When Zn4Cd11SrSe16 (I-42m) is calculated with r²SCAN+rVV10, the calculated band gap is 1.24 eV.